{"formula": "tellurantimony (Sb2Te3)", "case": "Ga incorporated on the Sb sublattice", "xc": "DD-RSH-CAM", "remark": "an unsure finite-size correction; spin-orbit coupling matters here, and is left out; a charge may not be stable; this method missed its lab check", "transition level above valence band (0/-1) [eV]": 0.06, "transition level below conduction band (0/-1) [eV]": 0.22, "transition level above valence band (-1/-2) [eV]": 0.09, "transition level below conduction band (-1/-2) [eV]": 0.19}
{"formula": "the 180° domain wall on (110) in polar orthorhombic (Pca21) Hf0.5Zr0.5O2", "case": "with the tetragonal pattern reversed and the polar layers shifted by half a cell, cations ordered in planes that alternate along c", "xc": "r2SCAN+rVV10", "remark": "not checked against measurements; the cell's two walls differ", "wall energy [mJ/m²]": 757.2, "barrier for the whole wall to move one step (with oxygen staying in its cation tetrahedron) [mJ/m²]": 149.1, "field that removes the barrier for the whole wall to move at 0 K (with oxygen staying in its cation tetrahedron) [MV/cm]": 7.8}
{"formula": "the reaction Al(CH3)2* + RuCl4* → Al(CH3)2Cl* + RuCl3* on Ru(0001)", "xc": "harmonic transition-state theory on r2SCAN+rVV10//rev-vdW-DF2", "remark": "the same calculation in rev-vdW-DF2 missed its lab check on barriers; only an estimate, as no saddle converged", "log10 of the forward rate constant in s⁻¹ (200 °C, per site at unit coverages)": 7.4, "log10 of the forward rate constant in s⁻¹ (300 °C, per site at unit coverages)": 8.3, "log10 of the forward rate constant in s⁻¹ (400 °C, per site at unit coverages)": 8.9, "log10 of the backward rate constant in s⁻¹ (300 °C, per site at unit coverages)": 11.6}
{"formula": "Si2N2O", "sg": "Cmc21", "case": "complex formed by a Si vacancy and F incorporated on the O sublattice, in its lowest form at each charge", "xc": "HSE06 hybrid DFT", "remark": "not checked against measurements", "relaxation volume (charge -2, Fermi level at the valence band top) [Å³]": 8.5, "relaxation volume (charge -2, Fermi level at the conduction band bottom) [Å³]": -10.0}
{"formula": "amorphous form of InGaZnO4", "case": "O atom (neighbours Ga at 1.84 Å (which has 4 O), Zn at 1.95 Å (4 O), In at 2.07 Å (5 O)), defect-free, quenched sample 2, 1 eV broadening, energy scale calibrated to ZnO's measured peak", "xc": "r2SCAN with a full core hole", "remark": "not checked against measurements; a learned potential made the glass", "peak cross-section of the O K-edge absorption (1st of 4 peaks) [Mb]": 0.82, "peak cross-section of the O K-edge absorption (2nd of 4 peaks) [Mb]": 1.02, "peak cross-section of the O K-edge absorption (3rd of 4 peaks) [Mb]": 0.41, "peak cross-section of the O K-edge absorption (4th of 4 peaks) [Mb]": 0.47}
{"formula": "clean (0001) facet of Co", "case": "reaction Ru(EtCp)2 → Ru(EtCp)* + EtCp* (Ru(EtCp)2 = bis(ethylcyclopentadienyl)ruthenium) at a full inhibitor layer of 3-hexyne (bound by hexyne → C6H9* + ½ H2; 3.4 per nm²), less one molecule per cell,, 1.47 nm² cell", "xc": "optB88-vdW//r2SCAN+rVV10", "remark": "not checked against measurements; from a constrained structure, not a true saddle", "transition-state energy (relative to the separated reactants) [eV]": 1.93, "activation barrier (from the adsorbed state) [eV]": 2.93, "shift of the transition-state energy by the inhibitor (inhibited less uninhibited surface, each at its best site) [eV]": 2.38}
{"formula": "gaseous Mo(CO)2(NO)", "case": "name: dicarbonyl(nitrosyl)molybdenum", "xc": "PBE0-D3(BJ)//ωB97X-D3(BJ)", "remark": "not checked against measurements", "adiabatic ionization energy [eV]": 6.79}
{"formula": "aqueous conversion of [BF(OH)2] (trigonal planar, singlet) to [BF(OH)2(H2O)] (tetrahedral, singlet)", "case": "balanced by liquid water", "xc": "LC-ωPBE-D3(BJ)/SMD//B3LYP-D4 with no outer waters", "remark": "not checked against measurements", "standard Gibbs energy change at 25 °C [kJ/mol]": 25.4}
{"formula": "In-Ga-O in the amorphous phase (In:Ga at. ratio 3:1)", "case": "O atom (bonded to 3 In at 2.12 to 2.17 Å), defect-free, quenched sample 3", "xc": "r2SCAN meta-GGA", "remark": "such values missed their lab check; a learned potential made the glass", "quadrupole coupling C_Q of ¹⁷O [MHz]": 3.60, "field-gradient asymmetry η": 0.30}
{"formula": "dehydrated amorphous SiO2 with strained, exposed Si sites and 1.4 free OH/nm²", "case": "C atom (bonded to 2 N, and to Si of the surface) of intact adsorbed 1,3-dimethylimidazol-2-ylidene, coverage 0.69 per nm²", "xc": "PBEsol ΔSCF on r2SCAN+rVV10 geometries", "remark": "not checked against measurements; one small patch, and a learned potential made the glass; the surface is metastable, as it has a lower form", "core-level C 1s binding-energy shift (relative to C bonded to 2 N in gaseous IMe) [eV]": 2.23}
{"formula": "gas-phase reaction SiH3OCH3 → SiH3O + CH3", "xc": "ωB97M-V//PBE0-D3(BJ)", "remark": "not checked against measurements", "reaction enthalpy at 298 K [kJ/mol]": 388.3}
{"formula": "amorphous InGaZnO_x (In/Ga/Zn molar ratio 1/1/4)", "case": "O atom (neighbours Ga at 1.90 Å (which has 4 O), Zn at 1.94 Å (4 O), Zn at 1.98 Å (3 O), Zn at 2.05 Å (3 O); 3.17 Å from the defect) at an O vacancy (charge 0; the missing O was bonded to 4 Zn; nearest metals Zn at 1.5 Å, Zn at 1.8 Å, Zn at 1.9 Å, Zn at 3.2 Å and Zn at 3.3 Å), 1 eV broadening, energy scale calibrated to ZnO's measured peak", "xc": "LAK with a full core hole on r2SCAN geometries", "remark": "not checked against measurements; a learned potential made the glass", "peak cross-section of the O K-edge absorption (1st of 4 peaks) [Mb]": 1.04, "peak cross-section of the O K-edge absorption (2nd of 4 peaks) [Mb]": 0.84, "peak cross-section of the O K-edge absorption (3rd of 4 peaks) [Mb]": 0.92, "peak cross-section of the O K-edge absorption (4th of 4 peaks) [Mb]": 0.39}
{"formula": "cubic BAs", "case": "Be incorporated on the B sublattice, charge -1, no free-carrier scattering, 1e20 defects/cm³, 300 K, relaxation-time approximation", "xc": "PBEsol (partly with r2SCAN force constants) + T-matrix and Boltzmann transport", "remark": "the same calculation in r2SCAN missed its lab check on dopants that give free carriers", "phonon frequency (below which 50% of the heat is carried) [THz]": 4.1, "phonon mean free path (below which 50% of the heat is carried) [nm]": 330}
{"formula": "intermediate in the aqueous cleavage of the Si-N bond of Si(OH)3-NH2 (a cluster model of silicon nitride) by water (helped by acetic acid)", "case": "3 further explicit waters, etchant at 1 mol/L, associative path; at this point: adduct", "xc": "ωB97M-V/SMD//B3LYP-D4", "Si-N Wiberg bond order (bond to the leaving group)": 0.40, "intrinsic atomic orbital charge on the central Si [e]": 1.86, "intrinsic atomic orbital charge on the leaving N [e]": -0.76}
{"formula": "chlorine-exchanged hydroxylated α-Al2O3(0001) (15.3 bridging OH nm⁻², 15.3 nm⁻² of them replaced by Cl)", "case": "1.37 nm² cell", "xc": "r2SCAN+rVV10", "remark": "a rebuilt layer, which a real surface needn't reach; from a provisional projection", "mean Cl-Al ICOHP (added Cl bonded to 2 Al) [eV]": -4.55, "mean Cl-Al bond order ICOBI (added Cl bonded to 2 Al)": 0.51}
{"formula": "the gas-phase ligand exchange Ru(CH3)Cp(CO)2 + Si2H6 → RuHCp(CO)2 + CH3SiH2SiH3", "xc": "transition-state theory with Eckart tunneling on r2SCAN-D4//ωB97X-D3(BJ)", "remark": "not checked against measurements; part of the path wasn't followed, so the barrier may be higher", "log10 of the rate constant in cm³ molecule⁻¹ s⁻¹ (100 °C, high-pressure limit)": -39.3, "log10 of the rate constant in cm³ molecule⁻¹ s⁻¹ (200 °C, high-pressure limit)": -34.2, "log10 of the rate constant in cm³ molecule⁻¹ s⁻¹ (300 °C, high-pressure limit)": -30.8, "log10 of the rate constant in cm³ molecule⁻¹ s⁻¹ (400 °C, high-pressure limit)": -28.4}
{"formula": "gas-phase dissociation SiMe2I2⁺ (rearranged) → SiMe2I⁺ + I", "xc": "ωB97M-V//ωB97X-D3(BJ)", "remark": "not checked against measurements", "dissociation energy at 0 K [eV]": 1.00}
{"formula": "Si", "case": "interstitial N atom, net spin 0 μB at charge +1 and 1 μB at charge 0", "xc": "r2SCAN + one-dimensional multiphonon theory with HSE06 coupling", "remark": "the carrier changes its orbital on the way; such values missed their lab check badly, and real capture can be far faster", "direct multiphonon capture cross-section at 300 K (hole capture at charge 0) [cm²]": 1.1e-15}
{"formula": "an isolated pair of neutral Na and Y atoms", "case": "lowest electronic state found, the interaction energy over the bare nuclei's repulsion", "xc": "scalar-relativistic r2SCAN", "remark": "not checked against measurements", "screening function (0.2 Å apart)": 0.265, "screening function (0.25 Å apart)": 0.207, "screening function (0.3 Å apart)": 0.162, "screening function (0.35 Å apart)": 0.129, "screening function (0.4 Å apart)": 0.105, "screening function (0.45 Å apart)": 0.0868}
{"formula": "gas-phase ion-pair formation e⁻ + GaMe3(NCMe) → GaMe2(NCMe)⁺ + CH3⁻ + e⁻", "case": "NCMe: acetonitrile", "xc": "PBE0-D3(BJ)//ωB97X-D3(BJ)", "remark": "not checked against measurements", "thermochemical threshold energy at 0 K [eV]": 7.91}
{"formula": "Mo on Te's site beside a vacancy of Te across the layer in free-standing monolayer 2H-MoTe2", "xc": "HSE06 hybrid DFT", "remark": "not checked against measurements", "binding energy (positive if they attract) (between neutral defects) [eV]": 0.72}
{"formula": "interfacial N in the Cu(111)/Ti-TiN(111) coincidence interface (Ti-terminated TiN)", "case": "most stable interstitial site, one solute atom per 0.66 nm², matched at 4:3 surface cells, rotated by 30°, TiN strained by -2.4% and -2.4%", "xc": "r2SCAN meta-GGA", "remark": "not checked against measurements; an idealized interface, with no sites tried inside the TiN", "segregation energy from an interstitial site in bulk Cu (negative if bound) [eV]": -3.12}
{"formula": "reaction Ta(NH3)Cp(CO)2* → Ta(NH3)Cp(CO)* + CO* on N-terminated ε-TaN(10-11)", "xc": "harmonic transition-state theory on optB88-vdW//rev-vdW-DF2", "remark": "the same calculation in rev-vdW-DF2 missed its lab check on barriers; the barrier may be far too high, as the path may not begin at the reactant's lowest pose; an earlier saddle may be higher", "log10 of the backward rate constant in s⁻¹ (300 °C, per site at unit coverages)": 8.3}
{"formula": "3C-SiC", "sg": "F-43m", "case": "Be incorporated on the C sublattice, neutral, 2 unpaired electrons", "xc": "HSE06 hybrid DFT", "remark": "from a small supercell, whose images affect the defect strongly", "on-site force constant of Be (softest direction) [eV/Å²]": 12.5, "on-site force constant of Be (intermediate direction) [eV/Å²]": 12.6, "on-site force constant of Be (stiffest direction) [eV/Å²]": 21.1}